ZrKS2F in #11; r2SCAN+rVV10; formation energy: -2.39 eV/atom
MnFe3Si4 in R3; r²SCAN; formation energy: -0.28 eV/atom